DFT results

monoclinic wolframite scandium niobate, native Sc interstitial (Sc<sub>i</sub>)
functional: r²SCAN with HSE06 band edges
luminescence band width at 300 K for capture of a hole by the defect with charge +2: 0.47 eV

melilite-type strontium zinc silicate(100) surface, O termination above Sr, from the bulk band edges
functional: HSE06
ionization energy: 7.87 eV

Nb<sub>3</sub>TeCl<sub>7</sub> (P-3m1)
functional: r²SCAN+rVV10
calculated minimum direct band gap with spin-orbit coupling: 0.88 eV

LiScSiO4 (Pnma), (100) surface, ending in Sc over 2 O, from the bulk band edges
functional: HSE06
ionization energy: 5.55 eV

W<sub>3</sub>Al(100) surface (Pm-3n), a half-occupied layer of W termination above W<sub>2</sub>Al
functional: r2SCAN
surface energy σ: 3.22 J/m^2

GaN<sub>0.923</sub>P<sub>0.077</sub> (F-43m), randomly mixed alloy
functional: r2SCAN
average Ga–N nearest-neighbor distance: 1.96 Å
average Ga–P nearest-neighbor distance: 2.22 Å

zinc fluoroborate(010) surface (C2/c), 2 F termination above 2 B (out of B<sub>2</sub>F<sub>4</sub>), 4 F (out of B<sub>2</sub>F<sub>4</sub>), 2 F and Zn
functional: r²SCAN+rVV10
calculated band gap energy at the crystal face: 7.12 eV

kiddcreekite Cu<sub>6</sub>SnWS<sub>8</sub>, neutral Cu-site vacancy (V<sub>Cu</sub>), copper-rich environment
functional: r2SCAN
formation enthalpy: 0.92 eV